DFT results

Task: estimate the PBE0-D3(BJ) result for the gas-phase reaction Te(OiPr)2 → Te(OH)(OiPr) + propene (remark: not checked against measurements).
Answer: enthalpy of activation, ΔH‡, at T = 298 K for one step 223.2 kJ mol⁻¹ and molar entropy of activation for one step at 298 K and 1 bar 12 J/(mol K)

Q: What does rev-vdW-DF2//r2SCAN+rVV10 give for the reaction O-H* + Ru(PhEt)(Et-chd) → O-Ru(PhEt)(Et-chd·H)* (Ru(PhEt)(Et-chd) = (1-ethyl-1,4-cyclohexadiene)(ethylbenzene)ruthenium) at a full inhibitor layer of (dimethylamino)trimethylsilane (bound by SiMe3(NMe2) + H* → SiC3H9* + C2H7N; 2.8 per nm²), less one molecule per cell, on a-SiO2 with an OH site density of 4.1 sites/nm² (1.45 nm² cell) (remark: not checked against measurements; an unconfirmed saddle; one patch of a glass that a learned potential made; the slab has a lower form)?
A: The E_TS relative to the separated reactants is 0.28 eV, the activation barrier relative to the adsorbed state is 1.05 eV and the increase in TS energy caused by the inhibitor, relative to the uninhibited surface, each at its best site is 0.92 eV.

Q: What does HSE06 on r2SCAN geometries (VASP) give for S_C at the ISF on the (111) plane in SiC (space group F-43m, #216) (charge 0, relative to its site in the bulk) (remark: not checked against measurements; the charge may not stay on the guest)?
A: The relative defect energy ΔE at a hexagonal (h) site 0.3 Å from the fault mid-plane towards the anion-polar face is 0.865 eV, the segregation energy in a hexagonally stacked layer 2.2 Å from the fault centre towards the cation face is 0.537 eV and the segregation energy in a cubic-stacked layer 4.7 Å from the fault centre towards the cation face is 0.205 eV.

Task: estimate the r2SCAN + SOC result for CeCo4B4-type LuRh4B4 (r2SCAN structure).
Answer: ballistic conductance per unit area across the (001) plane 0.443 ×10¹⁵ S/m², ballistic conductance per unit area across the (100) plane 0.520 ×10¹⁵ S/m², ballistic conductance per unit area across the (110) plane 0.498 ×10¹⁵ S/m², ballistic conductance per unit area across the (101) plane 0.538 ×10¹⁵ S/m² and ballistic conductance per unit area across the (111) plane 0.526 ×10¹⁵ S/m²

Task: estimate the r2SCAN+rVV10 result for a slab model of the orthorhombic Pca21 ZrO2 (101) surface (free-standing, 8 cation layers) (polar axis c, with 1 × (F⁻ added on the positive face and H⁺ added on the negative face) per 37 Å² cell) (remark: not checked against measurements).
Answer: ⟨d_M–O⟩ for μ_2-O at the negative polar surface 1.98 Å, mean Bader charge on O atoms coordinated to 2 cations on the negatively poled surface -1.25 e, ⟨d_M–O⟩ for μ_3-O at the negative polar surface 2.16 Å, mean Bader charge on O atoms coordinated to 3 cations on the negatively poled surface -1.32 e, average M–(μ_2-OH) bond length at the P− surface 2.25 Å and average Bader charge q_B of OH bridging 2 cations on the negatively polarised face -0.72 e

Task: estimate the transition-state theory on rev-vdW-DF2//r2SCAN+rVV10 result for the reaction N-WF5* + NH3 → N-WF4(NH2)* + HF (co-reactant's ligand exchange; following N-H* + WF6 → N-WF5* + HF; the grafted W is bonded to one N of the surface; one surface proton has also moved) on β-Si3N4(0001) substrate with reactive-site densities of 6.0 NH2/nm² and 6.0 NH/nm² (1.50 nm² cell) (remark: r2SCAN+rVV10 missed its lab check on barriers; the products lie above the transition state).
Answer: log10 of the rate in s⁻¹ per unoccupied site for gas-phase reactant at 1 Torr crossing the barrier at 100 °C -5.2, log10 of the rate in s⁻¹ per unoccupied site for gas-phase reactant at 1 Torr crossing the barrier at 200 °C -3.9, log10 of the rate in s⁻¹ per unoccupied site for gas-phase reactant at 1 Torr crossing the barrier at 300 °C -3.1, log10 of the rate in s⁻¹ per unoccupied site for gas-phase reactant at 1 Torr crossing the barrier at 400 °C -2.5, base-10 logarithm of the rate constant (s⁻¹) at 100 °C, with the adsorbed state as the initial state 0.6 and base-10 logarithm of the rate constant (s⁻¹) at 200 °C, with the adsorbed state as the initial state 2.7

Task: estimate the r2SCAN+rVV10 on r2SCAN geometries result for an excess Ag atom in non-crystalline SiO2 (charge +1, Fermi level at mid-gap, mean over cells' lowest sites) (remark: not checked against measurements; a learned potential made the glass).
Answer: formation energy in the Ag-rich limit (bulk Ag reference) 1.59 eV and insertion energy relative to an isolated Ag atom -1.58 eV

Task: estimate the optB88-vdW//r2SCAN+rVV10 result for the reaction O-H* + HfCl4 → O-HfCl3* + HCl at a full inhibitor layer of aniline (bound by aniline + OH* → C6H6N* + H2O; 4.5 per nm²) on a-Al2O3 with an OH site density of 7.2 sites/nm² (1.11 nm² cell) (remark: not checked against measurements; from a constrained structure, not a true saddle; one patch of a glass that a learned potential made; other bonds change too; the slab has a lower form).
Answer: E_TS relative to the separated reactants 4.67 eV, activation barrier relative to the adsorbed state 5.13 eV and increase in TS energy caused by the inhibitor, relative to the uninhibited surface, each at its best site 6.19 eV

Task: estimate the LC-ωPBE-D3(BJ)/SMD//B3LYP-D4 with no outer waters result for the aqueous conversion of [NiF3(OH)(H2O)2]²⁻ (distorted octahedral, triplet) to [NiF3(OH)(H2O)]²⁻ (square pyramidal, triplet) (balanced by liquid water) (remark: not checked against measurements; a species may have a lower form).
Answer: ΔG° at 25 °C -7.4 kJ mol⁻¹

Q: What does scalar-relativistic r2SCAN give for the Mn + Rh system (two neutral atoms in free space) (lowest electronic state found)?
A: The highest occupied one-electron energy level at an internuclear separation of 0.25 Å is -1.64 eV, the highest occupied one-electron energy level at an internuclear separation of 0.3 Å is -4.28 eV, the highest occupied one-electron energy level at an internuclear separation of 0.35 Å is -3.88 eV, the highest occupied one-electron energy level at an internuclear separation of 0.4 Å is -3.80 eV, the highest occupied one-electron energy level at an internuclear separation of 0.45 Å is -4.20 eV and the highest occupied one-electron energy level at an internuclear separation of 0.5 Å is -4.04 eV.

Task: estimate the optB88-vdW//rev-vdW-DF2 result for CO/TaSi2(10-12) adlayer system with Si termination (1.53 nm² cell) (remark: not checked against measurements; at best metastable in rev-vdW-DF2; lies above a mixture of thinner and denser layers in rev-vdW-DF2).
Answer: E_ads per adsorbate at 11.8 nm⁻² (average, negative = bound) -0.74 eV

Task: estimate the harmonic transition-state theory on optB88-vdW//rev-vdW-DF2 result for the reaction Mo((CH3)3CNH)((CH3)3CN)(NH)* → Mo((CH3)3CN)(NH)* + (CH3)3CNH* on Mo/N-terminated β-Mo2N(001) (remark: the same calculation in rev-vdW-DF2 missed its lab check on barriers; the program warned about an electronic state).
Answer: lg(k_fwd/s⁻¹) at 200 °C 6.9, lg(k_fwd/s⁻¹) at 300 °C 7.9, lg(k_fwd/s⁻¹) at 400 °C 8.6 and log10(k_rev/s⁻¹) at 300 °C, per site at unit coverages 8.3

Q: What does r2SCAN+rVV10 give for the etch step ClF3(g) → ClF2 (near the surface, with no covalent bond to it) + F (on 1 S), where the ClF2 is held as an anion (ClF3 breaking its Cl-F bond) on monolayer WS2 (1.39 nm² cell) (remark: not checked against measurements)?
A: The reactant adsorption energy (negative if bound) is -0.37 eV and the energy of reaction (infinitely separated reactants to product) is -0.31 eV.

Task: estimate the PBEsol result for RP-structured Ba2TiO4 ((001) film at 0% biaxial strain, space group Fmm2, the ideal Ruddlesden-Popper cell's axes a ≤ b, single domain at 0 K and fixed strain) (remark: the same calculation in r2SCAN+rVV10 missed its lab check; functionals disagree on whether it's polar; the cell is polar, so this may be a frozen ferroelectric's response).
Answer: average total (electronic + ionic) dielectric constant 108, out-of-plane ε(0) 21.0, static dielectric constant along a 152, b-axis static dielectric constant 152 and c-axis static κ 21.0

Q: What does transition-state theory on optB88-vdW//r2SCAN+rVV10 give for the reaction Hf(NMe2)4 → Hf(NMe2)3* + NMe2* (Hf(NMe2)4 = tetrakis(dimethylamido)hafnium) at a full inhibitor layer of benzotriazole (bound by benzotriazole → C6H5N3*; 2.0 per nm²) on bare W(110) (1.48 nm² cell, gas at 10 Pa) (remark: not checked against measurements; with estimated vibrations)?
A: The lg(r_net / s⁻¹) per site, competing pathways excluded, T = 150 °C is -16.3, the lg(r_net / s⁻¹) per site, competing pathways excluded, T = 250 °C is -14.5 and the lg(r_net / s⁻¹) per site, competing pathways excluded, T = 350 °C is -13.3.

Task: estimate the r2SCAN+rVV10 result for aniline adsorbed on bare Cu2O(111) (coverage 0.81 per nm², intact).
Answer: length of the shortest adsorbate-to-surface N-Cu bond 1.94 Å, largest adsorption-induced change in C-N bond length 0.056 Å, largest adsorption-induced change in N-H bond length 0.011 Å and largest-magnitude change in C-C bond length on adsorption (signed) -0.011 Å

Task: estimate the PBEsol (partly with r2SCAN force constants) + T-matrix and Boltzmann transport result for interstitial F in C (space group Fd-3m) (neutral, 1 unpaired electron, 1e20 defects/cm³) (remark: the same calculation in r2SCAN missed its lab check; leaves out scattering by the defect's spin or reorientation; from a small supercell, whose images affect the defect strongly; rough, as an atom is too loosely held to be harmonic).
Answer: average phonon-defect scattering rate at 4 THz due to force-constant changes only 1.4 ns⁻¹, average phonon-defect scattering rate at 6 THz due to force-constant changes only 25 ns⁻¹, average phonon-defect scattering rate at 8 THz due to force-constant changes only 260 ns⁻¹, average phonon-defect scattering rate at 12 THz due to force-constant changes only 64 ns⁻¹, average phonon-defect scattering rate at 16 THz due to force-constant changes only 100 ns⁻¹ and average phonon-defect scattering rate at 24 THz due to force-constant changes only 100 ns⁻¹

Task: estimate the HSE06 on r2SCAN+rVV10 geometries result for Y-doped antipolar orthorhombic Pbca HfO2 with 18.8% Y on the cation sites and 4.69% charge-compensating O vacancies on the O sites (stress-free, one quasi-random Hf26Y6O61 cell) (remark: not checked against measurements; a more distorted form of the stress-free antipolar phase is lower).
Answer: calculated E_gap (counting any defect levels) 5.60 eV

Task: estimate the r2SCAN with semicore states result for an In atom (bonded to 5 O at 2.07 to 2.24 Å) in amorphous In-Ga oxide (In:Ga = 3:1) (defect-free, quenched sample 2) (remark: such values missed their lab check, which had only other elements; a learned potential made the glass).
Answer: C_Q (e²qQ/h) of ¹¹⁵In 225 MHz

Q: What does ωB97M-V//ωB97X-D3(BJ) give for gaseous Al(GeH3)Cl2 (name: dichloro(germyl)aluminium)?
A: The root-mean-square (RMS) radius of the orbital from which the electron is removed in vertical ionization is 2.1 Å.

Task: estimate the RPBE result for Sb substituting for Si at the coincidence interface of tetragonal MoSi2(110) with Si-terminated 3C-SiC(111) (one solute atom per 0.71 nm², matched at 4:9 surface cells, rotated by 0.1°, SiC strained by -2% and -2.3%) (remark: the same calculation in r2SCAN missed its lab check; an idealized interface, with no sites tried inside the SiC).
Answer: Rice-Wang change in work of separation per solute atom, solute on the MoSi2 fracture surface (negative if embrittling) -1.44 eV

Task: estimate the r2SCAN + Landauer transport result for C at the asymmetric 35.4° grain boundary (1 -4 1)/(-11 -4 5) (Σ27) in fcc Cu (lowest arrangement found, 9.83 solute atoms per nm²) (remark: this method missed its lab check on pure metals' clean boundaries; the solute changed the boundary's structure; a lower structure may exist).
Answer: additional specific resistance due to the solute 0.509 fΩ m², RA 0.676 fΩ m², electron reflection coefficient R (mean) 43.3 % and Landauer–Büttiker conductance per unit area 0.6407 ×10¹⁵ S/m²

Task: estimate the r2SCAN-D4/SMD//B3LYP-D4 result for the reaction of HF with GeHF2–SiH3 (model compound for SiGe) that cleaves the Ge–Si linkage in aqueous solution (3 further explicit waters, etchant at 1 mol/L, direct path with no adduct) (remark: this method missed its lab check; the change with temperature is unreliable; ωB97M-V's barriers for Ge and SiGe are far above those from measured etch rates).
Answer: lg(k/s⁻¹) per bond from Eyring theory at 80 °C and c(etchant) = 1 mol/L -12.1

Q: What does r2SCAN give for an In atom (bonded to 6 O; to 5 O without the defect; 3.71 Å from the defect) at an O vacancy (charge 0; the missing O was bonded to 3 In; nearest metals In at 1.7 Å, In at 1.8 Å, In at 2.8 Å, In at 3.3 Å and In at 3.7 Å) in amorphous ternary oxide containing indium and zinc in a mole ratio of 2 to 1 (remark: not checked against measurements; a learned potential made the glass; with the core hole its sign may differ)?
A: The In 1s binding energy shift in the initial-state approximation, relative to the In mean in the pristine film is -0.03 eV and the In 1s binding energy shift in the initial-state approximation, relative to the same atom without the defect is -0.24 eV.